First-principles data

Compound; Symmetry; Method; Remark; net magnetization [μB per atom]
BaCa3Se4; P-3m1, no. 164; PBE; -; 0.00
ThCr2Si2-type BaRu2As2; -; r²SCAN+rVV10; -; 0.00
HgZr5Se4; R3m, no. 160; r²SCAN; -; 0.00
Li6Ge2O7; P-1, no. 2; r²SCAN; -; 0.00
BiCuTeBr2; R3m, no. 160; HSEsol; -; 0.00
NaPdZr2F11; C2/m, no. 12; PBE; -; 0.00
HoZrS2; R-3m, no. 166; PBE; 4f moments left out; 0.00
Na3W2Mo2O12; P4/mmm, no. 123; r²SCAN; -; 0.00